DFT results

| Crystal | Symmetry | Case | Theory | Calculated band gap E<sub>g</sub> [eV] | measured |
|---|---|---|---|---|---|
| wurtzite BeO | P63mc | - | sX-LDA | 9.43 | band gap = 10.59 eV (wurtzite) |
| In3Al2P4As | R3m | on the lattice of Ga3Al2P4As | AM05 | 0.87 | - |
| La1 N1 Zn1 | P4<sub>2</sub>/mmc | - | rSCAN | 0.00 | - |
| Al2 Cd1 La1 Zn1 | I-4m2 | - | HSE06 | 0.00 | - |
| L10 VIr | P4/mmm | +0.5% biaxial strain in the (100) plane | HSE06 | 0.00 | - |
| Ga2 Nb1 Rh3 | P4/mmm | - | HSE06 | 0.00 | - |
| Nb1 O5 Sb1 | P4/n | - | HSE06 | 3.76 | - |
| Mg1 Pb3 S2 Se2 | R3m | - | LDA | 0.21 | - |
| Al1 Ga1 N5 Sc3 | I4mm | - | r2SCAN | 0.74 | - |
| Nb1 Si4 Ti3 | Pmm2 | - | vdW-DF3-opt2 | 0.00 | - |
| HfTiPt2W2 | Imm2 | - | TASK | 0.00 | - |
| O3 Sr2 Zn1 | Pnma | - | HSE06 | 4.29 | - |